Calculated properties

Task: estimate the HSE06 on r2SCAN geometries result for an In atom (bonded to 5 O and 1 H; to 6 O without the defect; 2.10 Å from the defect) at an O vacancy holding two H (charge 0; as two H on metals; the missing O was bonded to 3 In and 1 Zn; nearest metals Zn at 2.3 Å, In at 2.3 Å, In at 2.4 Å, In at 2.5 Å and In at 3.0 Å) in amorphous In-Ga-Zn oxide (In:Ga:Zn = 1:3:6) (remark: such values missed their lab check, which had only other elements; a learned potential made the glass).
Answer: ¹¹⁵In NQCC (C_Q) -146 MHz

Task: estimate the HSE06 on r2SCAN geometries result for an In atom (bonded to 6 O; 3.59 Å from the defect) at an O vacancy with one H 3.8 Å away (charge -1; as H on metal; the missing O was bonded to 1 Ga and 2 Zn; the metals nearest to the vacant site are In at 1.6 Å, In at 1.8 Å, Zn at 1.9 Å, Zn at 3.5 Å and In at 3.6 Å) in amorphous mixed oxide of indium, gallium and zinc in the atomic proportions 5:1:3 (remark: such values missed their lab check, which had only other elements; a learned potential made the glass; it may ionize in a larger cell; metals trap two of the electrons, and in HSE06 such forms are almost never as stable as charge +1).
Answer: ¹¹⁵In NQCC (C_Q) -237 MHz

Task: estimate the HSE06 on r2SCAN geometries result for an In atom (bonded to 5 O; 2.64 Å from the defect) at an O vacancy with one H 3.7 Å away (charge -1; as H on metal; the missing O was bonded to 1 In, 1 Ga and 1 Zn; the metals nearest to the vacant site are In at 2.2 Å, In at 2.6 Å, Ga at 3.3 Å, Zn at 3.6 Å and Ga at 3.8 Å) in amorphous In-Ga-Zn oxide (In:Ga:Zn = 2:1:1) (remark: such values missed their lab check, which had only other elements; a learned potential made the glass; it may ionize in a larger cell; metals trap two of the electrons, and in HSE06 such forms are almost never as stable as charge +1; includes a lasting rearrangement of the glass).
Answer: ¹¹⁵In NQCC (C_Q) -261 MHz

Task: estimate the HSE06 on r2SCAN geometries result for an In atom (bonded to 6 O; 3.81 Å from the defect) at an O vacancy (charge +2; the missing O was bonded to 4 In; nearest metals In at 2.4 Å, In at 2.4 Å, In at 2.6 Å, In at 2.7 Å and Ga at 3.3 Å) in amorphous mixed oxide of indium, gallium and zinc in the atomic proportions 3:2:1 (remark: such values missed their lab check, which had only other elements; a learned potential made the glass; includes a lasting rearrangement of the glass).
Answer: ¹¹⁵In NQCC (C_Q) -358 MHz

Task: estimate the HSE06 on r2SCAN geometries result for an In atom (bonded to 6 O; to 5 O without the defect; 3.79 Å from the defect) at interstitial H (charge -1; as a hydroxyl; nearest metals Zn at 2.4 Å, Ga at 2.5 Å, Ga at 2.5 Å, Ga at 2.6 Å and Zn at 3.3 Å) in amorphous mixed oxide of indium, gallium and zinc in the atomic proportions 2:1:3 (remark: such values missed their lab check, which had only other elements; a learned potential made the glass; metals trap two of the electrons, and in HSE06 such forms are almost never as stable as charge +1; includes a lasting rearrangement of the glass).
Answer: ¹¹⁵In NQCC (C_Q) 216 MHz

Task: estimate the LAK on r2SCAN geometries result for an In atom (bonded to 5 O; 3.21 Å from the defect) at an O vacancy holding one H (charge -1; as H on metal; the missing O was bonded to 1 In and 2 Ga; nearest metals Ga at 1.6 Å, In at 1.7 Å, Ga at 2.1 Å, In at 3.5 Å and In at 3.6 Å) in amorphous mixed oxide of indium, gallium and zinc in the atomic proportions 4:1:1 (remark: such values missed their lab check, which had only other elements; a learned potential made the glass; it may ionize in a larger cell; metals trap two of the electrons, and in HSE06 such forms are almost never as stable as charge +1; the sign means little, as η is near 1).
Answer: ¹¹⁵In NQCC (C_Q) 114 MHz

Task: estimate the r2SCAN with semicore states result for an In atom (bonded to 6 O at 2.08 to 2.50 Å) in amorphous mixed oxide of indium, gallium and zinc in the atomic proportions 3:1:1 (pristine, quenched model 6) (remark: such values missed their lab check, which had only other elements; a learned potential made the glass).
Answer: ¹¹⁵In NQCC (C_Q) -190 MHz

Task: estimate the LAK on r2SCAN geometries result for an In atom (bonded to 5 O at 2.06 to 2.24 Å) in amorphous InZnO_x (In/Zn = 2/1) (pristine, quenched model 4) (remark: such values missed their lab check, which had only other elements; a learned potential made the glass).
Answer: ¹¹⁵In NQCC (C_Q) 344 MHz

Q: What does HSE06 on r2SCAN geometries give for an In atom (neighbours O at 2.03, 2.10, 2.10, 2.29 and 2.36 Å; nearest metal Zn at 3.08 Å; 2.25 Å from the defect) at an O vacancy (charge +2; the missing O was bonded to 1 In and 1 Ga; nearest metals In at 2.3 Å, Zn at 2.9 Å, Ga at 3.1 Å, In at 3.2 Å and In at 3.3 Å) in InGaZnO₄ quenched into the amorphous state at 3 K ps⁻¹ (remark: such values missed their lab check, which had only other elements; a learned potential made the glass; includes a lasting rearrangement of the glass)?
A: The ¹¹⁵In NQCC (C_Q) is -371 MHz and the quadrupole asymmetry parameter η is 0.54.

Q: What does LAK on r2SCAN geometries give for an In atom (bonded to 5 O; to 6 O without the defect; 2.77 Å from the defect) at an O vacancy (charge +2; the missing O was bonded to 2 In, 1 Ga and 1 Zn; nearest metals In at 2.3 Å, Zn at 2.5 Å, Ga at 2.8 Å, In at 2.8 Å and Ga at 3.0 Å) in amorphous mixed oxide of indium, gallium and zinc in the atomic proportions 1:1:2 (remark: such values missed their lab check, which had only other elements; a learned potential made the glass)?
A: The ¹¹⁵In NQCC (C_Q) is 359 MHz.

Q: What does HSE06 on r2SCAN geometries give for an In atom (bonded to 6 O; to 5 O without the defect; 2.84 Å from the defect) at interstitial H (charge +1; as a hydroxyl; nearest metals In at 2.6 Å, In at 2.7 Å, In at 2.8 Å, Zn at 3.0 Å and In at 3.1 Å) in amorphous InZnO_x (In/Zn = 1/1) (remark: such values missed their lab check, which had only other elements; a learned potential made the glass)?
A: The ¹¹⁵In NQCC (C_Q) is -194 MHz.

Task: estimate the HSE06 on r2SCAN geometries result for an In atom (bonded to 4 O; to 5 O without the defect; 2.23 Å from the defect) at an O vacancy (charge 0; the missing O was bonded to 2 In and 2 Zn; nearest metals Zn at 1.8 Å, In at 2.2 Å, In at 2.2 Å, Zn at 2.4 Å and Zn at 3.1 Å) in amorphous InZnO_x (In/Zn = 1/3) (remark: such values missed their lab check, which had only other elements; a learned potential made the glass; it may ionize in a larger cell).
Answer: ¹¹⁵In NQCC (C_Q) 132 MHz